First-principles data

Compound	Space group	Case	Method	Remark	Activation energy of diffusion at a fixed vacancy concentration [eV]
CuAl2 (copper dialuminide)	I4/mcm, tetragonal	Sc diffusing by the vacancy mechanism, on Al's site, paired with a vacancy of Al	optB86b-vdW on r2SCAN geometries	the same calculation in r2SCAN missed its lab check; an upper bound	0.50
RhSi (rhodium silicide)	Pnma, orthorhombic	Co diffusing by the vacancy mechanism, on Si's site, paired with a vacancy of Si, axes b < a < c	r2SCAN meta-GGA	this method missed its lab check	0.45
V2AlC (vanadium aluminum carbide)	P63/mmc, hexagonal	Ca diffusing by the vacancy mechanism, on Al's site, paired with a vacancy of Al	optB86b-vdW on r2SCAN geometries	the same calculation in r2SCAN missed its lab check; an upper bound	0.59
NbC (niobium carbide)	Fm-3m, cubic	Pt diffusing by the vacancy mechanism, on C's site, paired with a vacancy of C	r2SCAN meta-GGA	this method missed its lab check	3.15
NbSi2 (niobium disilicide)	P6222, hexagonal	Sn diffusing by the vacancy mechanism, on Si's site, paired with a vacancy of Si	r2SCAN meta-GGA	this method missed its lab check	0.60
TaN (tantalum nitride)	P-6m2, hexagonal	Sb diffusing by the vacancy mechanism, on N's site, paired with a vacancy of N	optB86b-vdW on r2SCAN geometries	the same calculation in r2SCAN missed its lab check; a structure wasn't relaxed in its final electronic state	3.95
MoP (molybdenum phosphide)	P-6m2, hexagonal	Os diffusing by the vacancy mechanism, on P's site, paired with a vacancy of P	optB86b-vdW on r2SCAN geometries	the same calculation in r2SCAN missed its lab check; an upper bound	1.30
ZrC (zirconium carbide)	Fm-3m, cubic	K diffusing by the vacancy mechanism, on Zr's site, paired with a vacancy of Zr	optB86b-vdW on r2SCAN geometries	the same calculation in r2SCAN missed its lab check; a lower path may be missing	0.43
Ta2AlC	P63/mmc	Ni migration by the vacancy mechanism, on Al's site, paired with a vacancy of Al	optB86b-vdW on r2SCAN geometries	the same calculation in r2SCAN missed its lab check; a lower path may be missing	0.79
WC (tungsten carbide)	P-6m2, hexagonal	Zr diffusing by the vacancy mechanism, on W's site, paired with a vacancy of W	r2SCAN meta-GGA	this method missed its lab check; may not be converged with the cell's size	3.20
IrAl	Pm-3m, cubic	Au diffusing by the vacancy mechanism, on Ir's site, paired with a vacancy of Ir	RPBE on r2SCAN geometries	the same calculation in r2SCAN missed its lab check; an upper bound	4.11
TiAlN2	I41/amd	Rh migration by the vacancy mechanism, an ordered alloy, on N's site, paired with a vacancy of N	RPBE on r2SCAN geometries	the same calculation in r2SCAN missed its lab check	2.37
Ti2AlN	P63/mmc	Mn migration by the vacancy mechanism, on Al's site, paired with a vacancy of Al	PBEsol on r2SCAN geometries	the same calculation in r2SCAN missed its lab check	0.83
ZrN	Fm-3m	Ca migration by the vacancy mechanism, on Zr's site, paired with a vacancy of Zr	RPBE on r2SCAN geometries	the same calculation in r2SCAN missed its lab check	4.12
TiTaN2	I41/amd, tetragonal	diffusion of the Fe(N)-V(N) complex, an ordered alloy	r2SCAN meta-GGA	this method missed its lab check	2.30
NbAl3 (niobium trialuminide)	I4/mmm, tetragonal	Ga diffusing by the vacancy mechanism, on Al's site, paired with a vacancy of Al	r2SCAN meta-GGA	this method missed its lab check	1.12
RhAl	Pm-3m	Sb migration by the vacancy mechanism, on Al's site, paired with a vacancy of Al	r2SCAN meta-GGA	this method missed its lab check; an upper bound	1.62
RuAl	Pm-3m	V migration by the vacancy mechanism, starting from V on Ru's site and a vacancy of Ru, whose lowest pair has V moved to Al's site	optB86b-vdW on r2SCAN geometries	the same calculation in r2SCAN missed its lab check; an upper bound	1.56